Computed values

polar orthorhombic (Pca21) Hf0.5Zr0.5O2 with Si on 6.25% of the cation sites, clamped to the polar phase's (001) plane at -1% biaxial strain, in its own lowest orientation, one quasi-random Hf15Zr15Si2O64 cell
functional: r2SCAN
remark: not checked against measurements; the monoclinic phase is strongly distorted
energy relative to the monoclinic film: 34.7 meV per formula unit

antipolar orthorhombic (Pbca) HfO2 with Si on 6.25% of the cation sites, clamped to the polar phase's (001) plane at +2% biaxial strain, in its own lowest orientation, one quasi-random Hf30Si2O64 cell
functional: LDA
remark: not checked against measurements
energy relative to the monoclinic film: 97.2 meV per formula unit